DFT results

| formula | space group | case | method | remark | result |
|---|---|---|---|---|---|
| ordered Zr0.25Ti0.75Ta4N6 | P312, #149 | - | Meep, on r2SCAN | - | 248 nm extinction ratio as a wire-grid polarizer 60.5 dB; transmission of the wire grid at 248 nm 41 % |
| ScInMoO6 | Pbcn, #60 | gap: HSE06, wavelength: 248, period: 100, width: 30, height: 150 | Meep, on r2SCAN with the gap of HSE06 | - | 248 nm extinction ratio as a wire-grid polarizer 39.3 dB; transmission of the wire grid at 248 nm 43 % |
| PtCdBi | F-43m, #216 | - | Meep, on r2SCAN+rVV10 | - | 248 nm extinction ratio as a wire-grid polarizer 22.6 dB; transmission of the wire grid at 248 nm 44 % |
| MgGa2Te4 | I-4, #82 | - | Meep, on r2SCAN+rVV10 with the gap of HSE06 | - | 248 nm extinction ratio as a wire-grid polarizer 43.2 dB; transmission of the wire grid at 248 nm 39 % |
| LiCrN2 | I-42d | gap: HSE06, wavelength: 248, period: 100, width: 30, height: 150 | Meep, on r2SCAN | - | 248 nm extinction ratio as a wire-grid polarizer 23.3 dB; transmission of the wire grid at 248 nm 46 % |
| MgZr4N6 | C2/m, #12 | gap: HSE06, wavelength: 248, period: 100, width: 30, height: 180 | Meep, on PBEsol with the gap of HSE06 | - | 248 nm extinction ratio as a wire-grid polarizer 57.2 dB; transmission of the wire grid at 248 nm 34 % |
| MgTa2N3 | P63/mcm, #193 | - | Meep, on r2SCAN | - | 248 nm extinction ratio as a wire-grid polarizer 37.5 dB; transmission of the wire grid at 248 nm 42 % |
| BiAuO2 | C2/c | - | Meep, on r2SCAN with the gap of HSE06 | - | 248 nm extinction ratio as a wire-grid polarizer 32.5 dB; transmission of the wire grid at 248 nm 43 % |
| Ba2Os3IrB4 | P-4m2 | - | Meep, on r2SCAN | - | 248 nm extinction ratio as a wire-grid polarizer 44.6 dB; transmission of the wire grid at 248 nm 42 % |
| sillenite bismuth silicon oxide | - | - | Meep, on r2SCAN with the gap of HSE06 | - | 248 nm extinction ratio as a wire-grid polarizer 19.8 dB; transmission of the wire grid at 248 nm 47 % |
| W2MoB3 | Cmcm | gap: HSE06, wavelength: 248, period: 100, width: 30, height: 150 | an index that was given by hand | with an index that was given by hand | 248 nm extinction ratio as a wire-grid polarizer 42.7 dB; transmission of the wire grid at 248 nm 41 %; refractive index n of the film at 248 nm 2.82; film k at 248 nm 1.95 |
| La6Ni3Pd3P16S | P-43n, #218 | gap: HSE06, wavelength: 248, period: 100, width: 30, height: 150 | Meep, on r2SCAN | - | 248 nm extinction ratio as a wire-grid polarizer 33.7 dB; transmission of the wire grid at 248 nm 44 % |